DFT results

tetragonal dysprosium vanadate (DyVO$_{4}$) in I4$_{1}$/amd, #141 by PBEsol+U => largest spin moment on one atom 4.936 μB; vs expt.: ordered moment = 9 μB (for Dy, 1.85 K)
FeSeO3F in P21/c by LDA+U (remark: not the ground state) => largest spin moment on one atom 4.187 μB
Ge2Si in P31m, Mn substituting for Si, 1 in 12 by DFT-PBEsol => largest spin moment on one atom 2.972 μB
tetragonal MnFe$_{2}$F$_{8}$ (manganese iron fluoride) in I$\bar{4}$2m, #121, (101) surface plane, 8.7 Å thick film by LDA+U (remark: not the ground state) => largest spin moment on one atom 4.684 μB
MnB2SnO6 in R-3 by AM05+U => largest spin moment on one atom 4.686 μB
trigonal intermetallic FeCo$_{4}$Ni in P3m1, #156, (11$\bar{2}$0) surface plane, 3.7 Å thick film by HSE12 (remark: doubtful: the run may have ended in a false, metastable or unconverged electronic or spin state) => largest spin moment on one atom 3.350 μB
tetragonal intermetallic FeGaAl in I4mm, #107, (110) surface plane, 10.7 Å thick film by hybrid DFT (HSE06) => largest spin moment on one atom 2.698 μB
tetragonal CsRbFeH$_{4}$ (cesium rubidium iron hydride) in I$\bar{4}$m2, #119 by DFT (LDA) => largest spin moment on one atom 1.991 μB
rhombohedral NiGaO$_{3}$ (nickel gallium oxide) in R$\bar{3}$, #148, (100) surface plane, 8.2 Å thick film by HSE03 => largest spin moment on one atom 0.983 μB
Rb2Cu2Mn2TeS3 in C2 by HLE17 (remark: not the ground state) => largest spin moment on one atom 4.426 μB
GdNbO4 in I41/a, (001) surface, 8.3 Å film by HSEsol => largest spin moment on one atom 6.937 μB
NaTl2CrCl6 in P-3m1, (11-20) surface, 13.8 Å film by TASK => largest spin moment on one atom 3.194 μB